Formula; Symmetry; Functional; Remark; CBM effective mass [mₑ]
Ga2SeS4; C2/m; HSE06+D3(BJ); -; 0.31
InGaAlSb3; Cmc21; PBEsol; doubtful: the gap is so narrow that the bands may be inverted; 0.02
GaVO4; Cmcm; SCAN+rVV10; doubtful; 3.30
BaSrBiI; R3m; HISS; -; 0.39
CsRb3O4; C2; LDA; -; 0.84
rhombohedral CaCd2Se5Zn2; #160; LDA; -; 0.08
KLiSeO4; F-43m; WC; -; 0.70
rhombohedral BGaP2; #160; mBJ; -; 0.35